DFT results

[SevenNet-0 (machine-learned potential)] AlIn2Sc2N5(010) slab [Imm2], 6.8-Å-thick slab: E_surf = 0.8 J m-2